First-principles data

At the r2SCAN+rVV10 level, Hf substituting for Ti at the head-to-tail 90° (101) domain wall in tetragonal PbTiO3 (defect charge 0, position (0.5, 0.5, 0.5) in the cell of the nonpolar reference structure, wall area per defect 89 Å²) (remark: not checked against measurements) shows a domain-wall binding energy of the defect (positive = bound) of 0.128 eV and an abs(E_domain 1 − E_domain 2) of the defect of 0.000 eV.

At the LDA on r2SCAN+rVV10 geometries level, Al substituting for Hf at the 180° domain wall on (010) in ferroelectric orthorhombic (Pca2_1) Hf0.5Zr0.5O2 (tetragonal pattern preserved, polar layers aligned, layered cation order alternating along c, ε = -1% biaxial ⊥ polar axis, q = -1, site (0, 0, 0) in the non-polar parent cell, 53 Å² of wall per defect) (remark: not checked against measurements; the wall slides freely from some places; the wall is held partway through a step, so it depends on the defects' spacing; uncorrected for its images' field, which can attract the wall) shows a domain-wall binding energy of the defect (positive = bound) of 0.447 eV.

At the LDA on r2SCAN+rVV10 geometries level, Ba substituting for Pb at the head-to-tail 90° (101) domain wall in tetragonal PbTiO3 (defect charge 0, position (0, 0, 0) in the cell of the nonpolar reference structure, wall area per defect 89 Å²) (remark: not checked against measurements) shows a domain-wall binding energy of the defect (positive = bound) of 0.060 eV and an abs(E_domain 1 − E_domain 2) of the defect of 0.003 eV.

According to HSE06 on r2SCAN+rVV10 geometries, Y substituting for Ti at the head-to-tail 90° (101) domain wall in tetragonal PbTiO3 (defect charge -1, position (0.5, 0.5, 0.5) in the cell of the nonpolar reference structure, wall area per defect 89 Å²) (remark: not checked against measurements; the periodic cell distorts the wall's potential step; uncorrected for its images' field, which can attract the wall) has a domain-wall binding energy of the defect (positive = bound) of 0.176 eV and an abs(E_domain 1 − E_domain 2) of the defect of 0.004 eV.

According to HSE06 on r2SCAN+rVV10 geometries, Si substituting for Hf at the 180° domain wall on (010) in ferroelectric orthorhombic (Pca2_1) HfO2 (with the tetragonal pattern reversed and the polar layers in register, which is locally Pbca, at -2% biaxial strain across the polar axis, charge 0, defect at (0, 0, 0) of the non-polar parent's cell, one defect per 52 Å² of wall) (remark: not checked against measurements) has a domain-wall binding energy of the defect (positive = bound) of 0.015 eV and an abs(E_domain 1 − E_domain 2) of the defect of 0.000 eV.